compound & symmetry & case & functional & result \\
\hline
Mg$_4$STe$_3$ & Amm2 & - & PBEsol & hole effective mass m$_h$* harmonically averaged over directions 0.428 m₀; modulus of rigidity (Hill average) 12.98 GPa; isotropic Young's modulus in the Voigt–Reuss–Hill (VRH) scheme 35.14 GPa; Voigt-Reuss-Hill Poisson ratio ν$_{VRH}$ 0.353; aggregate compressional wave velocity V$_P$ 4.042 km s⁻¹ \\
BeBaSbH & P3m1 & cell parameters taken from SrBeSbH & r²SCAN0 & computed band-gap energy 2.7 eV \\